With HSE06 on r2SCAN+rVV10 geometries, we obtain for antipolar orthorhombic (Pbca) ZrO2 with Ca on 6.25% of the cation sites and compensating vacancies on 3.12% of the O sites (clamped to the polar phase's (001) plane at 0% biaxial strain, in its own lowest orientation, one quasi-random Zr30Ca2O62 cell) (remark: not checked against measurements; the polar phase is strongly distorted) a ΔE_HOMO relative to the polar Pca2_1 film, aligned at the anions of -0.10 eV and a CBM position referenced to the CBM of the polar Pca21 film, using anion alignment of -0.37 eV.

Calculations on Sr-doped tetragonal (P42/nmc) ZrO2 with Sr on 6.25% of cation sites and compensating vacancies on 3.12% of O sites (epitaxially strained to the (111) plane of the polar phase at -2% biaxial strain, in its own lowest-energy orientation, single Zr30Sr2O62 SQS) with HSE06 on r2SCAN+rVV10 geometries (remark: not checked against measurements) yield a ΔE_HOMO relative to the polar Pca2_1 film, aligned at the anions of -0.05 eV and a CBM position referenced to the CBM of the polar Pca21 film, using anion alignment of 0.33 eV.

Calculations on vacancy-compensated La-doped ZrO2 in the antipolar Pbca structure, 6.25% La on cation sites, 1.56% V_O on O sites (epitaxially strained to the (001) plane of the polar phase at -1% biaxial strain, in its own lowest-energy orientation, single Zr30La2O63 SQS) with HSE06 on r2SCAN+rVV10 geometries (remark: not checked against measurements) yield a ΔE_HOMO relative to the polar Pca2_1 film, aligned at the anions of -0.05 eV and a CBM position referenced to the CBM of the polar Pca21 film, using anion alignment of 0.02 eV.

With HSE06 on r2SCAN+rVV10 geometries, we obtain for Ga-doped tetragonal (P42/nmc) ZrO2 with Ga on 6.25% of cation sites and compensating vacancies on 1.56% of O sites (epitaxially strained to the (001) plane of the polar phase at +1% biaxial strain, in its own lowest-energy orientation, single Zr30Ga2O63 SQS) (remark: not checked against measurements) a ΔE_HOMO relative to the polar Pca2_1 film, aligned at the anions of -0.14 eV and a CBM position referenced to the CBM of the polar Pca21 film, using anion alignment of 0.12 eV.

Calculations on polar Pca2₁ Hf0.5Zr0.5O2 containing Be on 3.12% of cation sites together with compensating O-site vacancies on 1.56% of O sites (epitaxially strained to the (111) plane of the polar phase at 0% biaxial strain, in its own lowest-energy orientation, single Zr16Hf15BeO63 SQS) with HSE06 on r2SCAN+rVV10 geometries (remark: not checked against measurements) yield a ΔE_HOMO relative to the polar Pca2_1 film, aligned at the anions of 0.00 eV and a CBM position referenced to the CBM of the polar Pca21 film, using anion alignment of 0.00 eV.

Calculations on antipolar orthorhombic (Pbca) ZrO2 with Ba on 6.25% of the cation sites and compensating vacancies on 3.12% of the O sites (clamped to the polar phase's (111) plane at +2% biaxial strain, in its own lowest orientation, one quasi-random Zr30Ba2O62 cell) with HSE06 on r2SCAN+rVV10 geometries (remark: not checked against measurements; the polar phase is strongly distorted) yield a ΔE_HOMO relative to the polar Pca2_1 film, aligned at the anions of -0.18 eV and a CBM position referenced to the CBM of the polar Pca21 film, using anion alignment of -0.12 eV.

Calculations on Ca-doped tetragonal (P42/nmc) HfO2 with Ca on 6.25% of cation sites and compensating vacancies on 3.12% of O sites (epitaxially strained to the (111) plane of the polar phase at -2% biaxial strain, in its own lowest-energy orientation, single Hf30Ca2O62 SQS) with HSE06 on r2SCAN+rVV10 geometries (remark: not checked against measurements; the tetragonal cell is distorted, and is tetragonal only on average) yield a ΔE_HOMO relative to the polar Pca2_1 film, aligned at the anions of 0.04 eV and a CBM position referenced to the CBM of the polar Pca21 film, using anion alignment of 0.59 eV.

With HSE06 on r2SCAN+rVV10 geometries, we obtain for monoclinic (P21/c) ZrO2 with In on 6.25% of the cation sites and compensating vacancies on 1.56% of the O sites (clamped to the polar phase's (001) plane at +2% biaxial strain, in its own lowest orientation, one quasi-random Zr30In2O63 cell) (remark: not checked against measurements) a ΔE_HOMO relative to the polar Pca2_1 film, aligned at the anions of 0.07 eV and a CBM position referenced to the CBM of the polar Pca21 film, using anion alignment of 0.04 eV.

Calculations on monoclinic (P21/c) Hf0.5Zr0.5O2 with Gd on 6.25% of the cation sites and compensating vacancies on 1.56% of the O sites (clamped to the polar phase's (001) plane at +2% biaxial strain, in its own lowest orientation, one quasi-random Hf15Zr15Gd2O63 cell) with HSE06 on r2SCAN+rVV10 geometries (remark: not checked against measurements; 4f levels left out) yield a ΔE_HOMO relative to the polar Pca2_1 film, aligned at the anions of 0.10 eV and a CBM position referenced to the CBM of the polar Pca21 film, using anion alignment of 0.53 eV.